Computed values

We ran Stillinger-Weber (force field) on ordered Cd0.75Hg0.25S [Pm, No. 6] and found that its CdS–HgS mixing energy (R3m endmembers as reference) is 0.041 meV/atom.